AlN(0001), with NH2 on three in four of the top Al atoms and NH3 on the rest, after replacing 6.0 NH2 per nm² by Br, reaction NH2(surface) + HBr(g) → Br(surface) + NH3(g), 1.00 nm² cell | RPA@PBEsol//r²SCAN+rVV10 (remark: not checked against measurements; a rebuilt layer, which a real surface needn't reach; the polar slab has an unscreened field) | mean reaction energy between zero coverage and this coverage -0.71 eV